Calculated properties

Formula  System  Functional  Remark  Quadrupole coupling C_Q of ⁶⁷Zn [MHz]  Field-gradient asymmetry η
amorphous InGaZnO4 of low density (5.24 g/cm³)  Zn atom (bonded to 4 O; 3.73 Å from the defect) at an O vacancy holding two H (charge 0; as two H on metals; the missing O was bonded to 2 In and 1 Ga; nearest metals Ga at 1.8 Å, In at 2.3 Å, In at 2.4 Å, Ga at 3.2 Å and Ga at 3.4 Å)  r²SCAN  such values missed their lab check; a learned potential made the glass  25.2  0.43